According to r2SCAN+rVV10, Ba$_{2}$PtSe (space group P6$_{3}$/mmc) has a density of 6.70 g/cc, an energy above the convex hull of competing phases of 88 meV/atom and an E$_{coh}$ of 4.84 eV/atom. In the lab, O2Ti (phase not stated) shows a formation enthalpy of -938.7 kJ/mol (298 K). According to r2SCAN+U, O$_{2}$Ti (space group I4/mmm) has a ΔH$_{f}$ of -3.2 eV/atom. At the DFT (PBEsol) level, MgPt$_{3}$Sn$_{5}$ (space group Imm2) shows a modulus of rigidity (G) of 35 GPa and a Young's modulus (Y) of 94 GPa. According to DFT (r2SCAN), the (01-1) surface of MnNb35N18 (space group P1) has a surface formation energy of 2.6 J/m^2. According to DFT (r2SCAN), the (001) surface of InGa3Ge2S2 (space group Pc) has a surface formation energy of 0.5 J/m^2. In experiments on WO3 (phase not stated), the band gap is 2.7 eV (indirect, approximate). At the hybrid DFT (HSE06) level, WO3 (space group Ima2) shows a computed band-gap energy of 3.1 eV. At the an optimally tuned hybrid with spin-orbit coupling level, HfAs2O7 (space group P21) shows a computed band-gap energy of 7.8 eV. According to hybrid DFT (HSE06), Ge$_{2}$N$_{3}$Na (space group Cmc2$_{1}$) has a computed band-gap energy of 4.0 eV. According to DFT (r2SCAN), CuLi$_{2}$PSe$_{4}$ (001) (space group I-4) has a surface formation energy of 0.3 J/m^2. According to DFT (PBEsol), C$_{4}$MgOSi$_{4}$ (space group P3m1) has a ΔH$_{f}$ of -0.7 eV/atom. According to DFT (r2SCAN), CaPd$_{6}$Sc (space group P4/mmm) has a volume of 16 Å³ per atom. At the r2SCAN+U level, Fe$_{2}$O$_{10}$Se$_{3}$ (space group P-1) shows a ΔH$_{f}$ of -1.1 eV/atom. At the DFT (r2SCAN) level, InN$_{2}$Re (space group Imma) shows a ΔH$_{f}$ of 0.1 eV/atom. According to the study of doping limits (r2SCAN+rVV10, against HSE06's band edges), Cd$_{3}$MgS$_{4}$ (space group Pmn2$_{1}$) has an E$_{pin}$(p-type) − E$_{VBM}$ of 0.13 eV and a depth of the n-type pinning level below the bottom of the conduction band of -0.51 eV. According to r2SCAN+rVV10, against HSE06's band edges, the H interstitial in Pd$_{3}$Se$_{4}$Tl$_{2}$ (space group Fmmm) has a formation energy of H_i⁺ at the VBM of 0.90 eV. According to DFT (r2SCAN), Ge$_{2}$La$_{3}$Si (010) (space group Cmcm) (remark: on (010), with the saddle 0.71 eV below the gas) has an activation barrier E$_{a}$ for dissociative adsorption of N$_{2}$(g) calculated with the r2SCAN functional of 0.00 eV.